First-principles data

DFT-LDA predicts that a neutral Ca vacancy in NaCaPd2Si (space group C2) has a change in net magnetic moment per vacancy of 0.00 Bohr magnetons.
r2SCAN meta-GGA predicts that CaSb2Te4 (space group R-3m) has a modulus of elasticity in shear of 15 GPa and an elastic modulus (E) of 37 GPa.
r²SCAN+rVV10 gives Hg2ZnS3 (mercury zinc sulfide) (space group Cmc21) a calculated Eg of 0.62 eV.
r²SCAN+rVV10 gives the (001) surface of KGaGeS4 (space group P21) a surface energy per unit area of 0.24 J m-2.
When Mg2GeO4 (Fd-3m) is measured, the shear modulus is 110 GPa (spinel, single crystal, 298 K). r2SCAN meta-GGA predicts that Mg2GeO4 (space group Fd-3m) has a modulus of elasticity in shear of 109 GPa and an elastic modulus (E) of 272 GPa.
r2SCAN meta-GGA predicts that weberite-type Dy3TaO7 (space group C2221) has a modulus of elasticity in shear of 90 GPa and an elastic modulus (E) of 225 GPa.
r²SCAN+rVV10 predicts that MgCd4Te5 (magnesium cadmium telluride) (space group R3m) has a modulus of elasticity in shear of 13 GPa and an elastic modulus (E) of 36 GPa.
r2SCAN meta-GGA predicts that Ti6O2N3 (space group C2/m) has a bulk modulus K of 231 GPa.
r²SCANh predicts that Mg3ZnS4 (space group Pmn21) has a formation energy of -1.51 eV/atom.
r2SCAN meta-GGA gives the (121) face of LaRh5Si2 (lanthanum rhodium silicide) (space group Immm) an electron work function of 4.32 eV.
r2SCAN meta-GGA gives In2SbAs (space group P-4m2) a modulus of elasticity in shear of 25 GPa and an elastic modulus (E) of 64 GPa.
HSE06, as a correction to r²SCAN gives the (100) face of bismuth indate (space group Pna21) (against: GaAs) a HSE06 ionization potential of 6.88 eV and a HSE06 electron affinity of 2.71 eV.
r²SCAN+rVV10 predicts that the (102) face of Ag2HgGeTe4 (space group I-42m) has a surface energy per unit area of 0.37 J m-2.
HSE06 hybrid DFT predicts that kesterite Ag2ZnSnTe4 has a mean atomic volume of 32.4 A^3/atom.
r2SCAN meta-GGA predicts that Lu4InN3 (space group P63/mmc) has a mean atomic volume of 16.2 A^3/atom.
r2SCAN meta-GGA gives La2NCl (space group R-3m) a bulk modulus K of 75 GPa.